Calculated properties

1. an Al vacancy near the interface of Al2O3 on Al0.25Ga0.75N(0001), 0.8 Å into the Al0.25Ga0.75N from interface 1, the Ga face, (0001), of Al0.25Ga0.75N against Al2O3, at a site bonded to 3 N + 1 O: HSE06 (remark: one site in one model; this method missed its lab check) isotropic N-14 hyperfine coupling of the atom with the most spin (charge state +1) 29.5 MHz
2. N on O's site near the interface of amorphous Al2O3 on amorphous InGaZn4O7, 1.0 Å into the amorphous InGaZn4O7 from interface 1, at a site bonded to 1 Al + 2 Ga + 1 Zn: HSE06 (remark: one site in one model; this method missed its lab check) isotropic N-14 hyperfine coupling of the atom with the most spin (charge state +4) 42.5 MHz